Calculated properties

compound, symmetry, case, functional, result
ZnTaGe₂, "P4/nmm, No. 129", -, HSE06, DOS within ~0.2 eV of E_F 0.375 states/eV per atom
Ti2NbMo5, C2/m, -, r2SCAN+SOC, DOS within ~0.2 eV of E_F 0.940 states/eV per atom
WV₄Zr, "F-43m, No. 216", on the lattice of TiV4W, r2SCAN+SOC, DOS within ~0.2 eV of E_F 1.246 states/eV per atom
AgNi, "R-3m, No. 166", -, LDA, DOS within ~0.2 eV of E_F 1.186 states/eV per atom; ⟨v_F⟩ 2.552 10⁵ m/s; spin polarisation of the electronic states near the Fermi level -70.51 %; highest spin moment of any atom 0.571 Bohr magnetons
InZnAsO, R-3m, -, r2SCAN, DOS within ~0.2 eV of E_F 0.183 states/eV per atom
Al₃CuAg₂, "Cmmm, No. 65", -, r2SCAN, DOS within ~0.2 eV of E_F 0.351 states/eV per atom
Pd₂Co₃La, "Cmmm, No. 65", "-3% uniaxial strain along [010], other dimensions held", PBEsol, DOS within ~0.2 eV of E_F 1.006 states/eV per atom; spin polarisation of the electronic states near the Fermi level -63.83 %; highest spin moment of any atom 1.537 Bohr magnetons; strain energy 10.61 meV/atom; longitudinal stress in uniaxial tension (+) or compression (−) -7.410 GPa
FeS, "P4/nmm, No. 129", -1% uniaxial strain along [100], r2SCAN-L, DOS within ~0.2 eV of E_F 0.490 states/eV per atom; ⟨v_F⟩ 3.253 10⁵ m/s
Al₅N₃As₂, "R3m, No. 160", on the lattice of Ga5N3As2, rev-vdW-DF2, DOS within ~0.2 eV of E_F 0.146 states/eV per atom
Mo₂NbSi₆, "C222, No. 21", +2% biaxial strain in the (001) plane, LDA, DOS within ~0.2 eV of E_F 0.289 states/eV per atom
TiTa2Nb3, P4/mmm, +1.5% uniaxial strain along [110], r2SCAN, DOS within ~0.2 eV of E_F 1.620 states/eV per atom; strain energy 1.001 meV/atom; longitudinal stress in uniaxial tension (+) or compression (−) 1.248 GPa
Ti₂N, "P-31m, No. 162", -, WC, DOS within ~0.2 eV of E_F 0.854 states/eV per atom